Computed values

[DFT-r2SCAN] RhNi4Cu4 [I4/mmm]: lattice parameter a = 7.553 Å, c lattice constant = 3.580 Å, density = 9.624 g/cm3, nearest-neighbor distance averaged over all atoms = 2.505 Å, separation of the closest pair of atoms = 2.487 Å
[AM05] Ba3Sr3SnPb2Ge3 [C2]: electronic DOS in a window of about ±0.4 eV centered on the Fermi energy = 0.412 states/eV per atom
[vdW-DF-cx] Sc3Ir2Ga4(110) surface [C2/m, No. 12], 7.8 Å film (remark: doubtful: it includes the strain energy of another functional's geometry): surface energy per unit area = 1.91 J/m²
[DFT-HSE06] GaAl7As4Sb4 [R3, No. 146], neutral Ga antisite on the As site (next to 3 Al and 1 Ga), 32-atom cell, from the pure elements (remark: doubtful: it includes the strain energy of another functional's geometry): E_form = 1.74 eV
[DFT-HSE06] LiCaN [P4_2/mmc, No. 131], neutral vacancy on the N sublattice, 24-atom cell: calculated widest gap in the density of states around EF = 1.132 eV, calculated highest occupied to lowest unoccupied eigenvalue gap = 0.000 eV, maximum atom-resolved spin moment = 0.037 μB
[DFT-HSE06] YNiSiN(100) surface [P4/nmm, No. 129], 5.4 Å film: WF = 3.33 eV
[DFT-PBEsol] FeB4 [Pnnm], P substituting for B (6-fold site), 6.25% P: lattice parameter a = 4.630 Å, unit cell dimension b = 5.330 Å, c lattice constant = 2.994 Å, ⟨dNN⟩ at the dopant site = 1.879 Å, per-atom volume change ΔV/V0 = 4.965 %
[DFT-r2SCAN] ZrS2I2 [C2/m, No. 12], neutral I antisite on the S site (site 1 of 2), 30-atom cell: total spin magnetic moment of the cell = 1 μB, maximum atom-resolved spin moment = 0.469 μB
[DFT-PBEsol] ScHf2N3 [P-3m1], (10-10) surface, 11.0 Å film: WF = 4.18 eV
[r2SCAN+rVV10+SOC] Hf2WSi2 [P4/mbm] (remark: doubtful: it includes the strain energy of another functional's geometry): heat of formation = -0.77 eV atom⁻¹
[DD-r2SCANH] AuAgC4N4 [P2/c, No. 13], Hg-on-Ag substitution, 1 in 4 (remark: doubtful: the result may have an error that comes from the set-up or the analysis): calculated widest gap in the density of states around EF = 3.177 eV
[MACE-MPA-0 (machine-learned potential)] NbWGeSi3 [P4mm, No. 99], neutral Si antisite on the Nb site, 24-atom cell, from the pure elements: E_form = 3.60 eV
[DFT-PBEsol] CuZnP2O7 [C2], F substituting for O (site 1 of 4), 1 in 28 (remark: doubtful: the cell's symmetry or starting geometry may have kept it from a lower structure): maximum atom-resolved spin moment = 0.544 μB
[DFT-r2SCAN] η-Ti3N2(11-20) surface [R-3m, No. 166], 7.5 Å film: electronic DOS in a window of about ±0.2 eV centered on the Fermi energy = 0.608 states/eV per atom
[DFT-r2SCAN] SrYAgSTe2 [Cmcm, No. 63], neutral Ag antisite on the Y site, 36-atom cell, from the pure elements: E_form = 5.69 eV
[DFT-PBEsol] Zn2GaPN4(100) surface [I-4, No. 82], 8.9 Å film: nearest-neighbor distance averaged over all atoms = 1.762 Å, distance between the top and bottom atomic planes of the slab = 8.610 Å, separation of the closest pair of atoms = 1.587 Å